First-principles data

fluorite ceria, -2% biaxial strain in the (111) plane | MS2 (remark: doubtful) | electron effective mass 3.41 m_e
monoclinic TaNb₂VO₁₀ [Pm], +2% uniaxial strain along [010] | PBEsol+U (remark: doubtful: the differences between the cells may be largely numerical noise or rounding) | electron effective mass 1.55 m_e
MgZnF4 [P-421m] | LDA | electron effective mass 0.50 m_e
orthorhombic YInAlN₃ [Imm2] | PBEsol | electron effective mass 0.17 m_e
rhombohedral Pb₂BiTaO₆ [R3̄], +2% uniaxial strain along [11-20] | mBJ | electron effective mass 0.71 m_e
4H-SiC [P63mc] | PBE | electron effective mass 0.36 m_e [experiment: electron mass 0.36 m_e (4H, 300 K)]
ScGe2SbTe5 [P3m1], +0.75% biaxial strain in the (0001) plane | GLLB-SC | electron effective mass 0.64 m_e
cubic perovskite lead metastannate, at 9 GPa | MS2 | electron effective mass 0.28 m_e
cubic Na₃YF₆ (sodium hexafluoroyttrate) [Fm3̄m] | SCAN | electron effective mass 0.61 m_e
orthorhombic SnGe₂N₄ [Imma], +1.5% biaxial strain in the (001) plane | PBE (remark: doubtful: the gap is so narrow that the bands may be inverted) | electron effective mass 0.12 m_e
Cs2AgBiIBr5 [I4mm], at 4 GPa | PBEsol | electron effective mass 0.26 m_e
monoclinic MgScSe₂I [P2/m] | r2SCAN | electron effective mass 0.85 m_e
2H-WS2 [P63/mmc] | r2SCAN+rVV10 | electron effective mass 0.57 m_e
orthorhombic Cs₂TeSe₂ [Cmc2₁], +0.8% uniaxial strain along [010] | PW91 | electron effective mass 0.54 m_e
hexagonal AcI₃ (actinium iodide) [P6₃/m] | r2SCAN | electron effective mass 0.72 m_e
tetragonal AlInGa₆As₈ [I4̄2m], +1% uniaxial strain along [100] | LDA | electron effective mass 0.03 m_e
orthorhombic SnSiO₄ [C222₁] | optB88-vdW | electron effective mass 0.55 m_e
rhombohedral PbCdSe₂ [R3̄m] | TPSS | electron effective mass 0.20 m_e
Ti2Si3C5 [P3m1], +0.5% uniaxial strain along [0001] | PBEsol (remark: doubtful) | electron effective mass 0.93 m_e
orthorhombic Cs₂Sn₂Cl₃Br₃ [Pmm2], +2.4% biaxial strain in the (001) plane | r2SCAN | electron effective mass 0.25 m_e
Ga2AlAs3 [Imm2] | LDA | electron effective mass 0.05 m_e
GaAlP2 [Cm] | r2SCAN (remark: doubtful) | electron effective mass 0.25 m_e
Mg4GeSiO8 [C2/m] | PBE | electron effective mass 0.35 m_e
orthorhombic HfZr₃O₈ [Pmm2], +2.4% biaxial strain in the (100) plane | PBE | electron effective mass 0.88 m_e
monoclinic KH₂PO₃S [Cm] | optB88-vdW | electron effective mass 0.46 m_e
delafossite InCuO₂ [R3̄m], at 1.5 GPa | r2SCAN | electron effective mass 0.50 m_e
tetragonal CsP₄F₁₃ [I4̄] | r2SCAN | electron effective mass 5.56 m_e
rhombohedral ScZnInO₄ [R3m] | LDA | electron effective mass 0.26 m_e
SrPbTi2O6 [P4/mmm], -2% uniaxial strain along [001] | PBE (remark: doubtful) | electron effective mass 0.65 m_e
orthorhombic TiGeO₄ [Pmmm] | PBE | electron effective mass 0.48 m_e
SnS2 [I-42d] | revTPSS (remark: doubtful: it relaxed to a cell whose proportions differ from the given one's by over 8%) | electron effective mass 0.38 m_e
trigonal In₂Ga₃ScN₆ [P3m1] | PBEsol | electron effective mass 0.14 m_e